DFT results

Calculations on the fct PtFe(110) surface (9.5 Å film) with GGA-PBEsol yield a density of electronic states g(E) within roughly 0.2 eV on either side of the Fermi level of 0.885 states/eV per atom, a spin polarization P close to the Fermi level of -49.67 % and a maximum spin magnetic moment on a single atom of 3.037 μ_B.